ωB97M-V//ωB97X-D3(BJ) gives gaseous Ni(PF3) (name: (trifluorophosphine)nickel) a Ni 3d character of the orbital vacated on vertical ionization of 77 %, a Ni 4s character of the orbital vacated on vertical ionization of 18 % and an rms radius of the orbital vacated by ionization without geometry relaxation of 1.1 Å.